B2GP-PLYP-D3(BJ)//ωB97X-D3(BJ) predicts that the electron-induced heterolytic cleavage IrHF3 → IrF3⁺ + H⁻ in the gas phase (remark: not checked against measurements; includes a large, rough spin-orbit shift; a ground state's spin is unsure) has a thermochemical threshold energy at 0 K of 12.68 eV. B2GP-PLYP-D3(BJ)//ωB97X-D3(BJ) predicts that the ionizing electron–FeCl2(CO) collision in the gas phase that yields the FeCl2 cation, a neutral CO fragment and 2 free electrons (remark: not checked against measurements) has a thermochemical threshold energy at 0 K of 10.79 eV. r2SCAN-D4//ωB97X-D3(BJ) predicts that the gas-phase dissociative electron attachment e⁻ + BF2(OH) → BF(OH) + F⁻ (remark: not checked against measurements) has a thermochemical threshold energy at 0 K of 3.79 eV. CCSD(T)//ωB97X-D3(BJ) gives the dissociative (e,2e) reaction of gas-phase PH2F leading to neutral PH2 and the F⁺ ion (remark: not checked against measurements) a thermochemical threshold energy at 0 K of 22.03 eV. CCSD(T)//ωB97X-D3(BJ) predicts that dissociative electron attachment to gas-phase TiHF yielding F⁻ and TiH (remark: not checked against measurements) has a thermochemical threshold energy at 0 K of 3.14 eV. CCSD(T)//ωB97X-D3(BJ) predicts that dissociative electron attachment to gas-phase B2Cl4 yielding Cl⁻ and BCl2BCl (parent molecule: diboron tetrachloride) (remark: not checked against measurements) has a thermochemical threshold energy at 0 K of 1.24 eV. PBE0-D3(BJ)//ωB97X-D3(BJ) gives the electron-induced heterolytic cleavage Ti(O)H → TiO⁺ + H⁻ in the gas phase (remark: not checked against measurements) a thermochemical threshold energy at 0 K of 8.76 eV. PBE0-D3(BJ)//ωB97X-D3(BJ) gives the gas-phase dissociative ionization e⁻ + AlMe(OH2) → Al(OH2) + CH3⁺ + 2 e⁻ (remark: not checked against measurements; a structure keeps a stray imaginary mode) a thermochemical threshold energy at 0 K of 12.86 eV.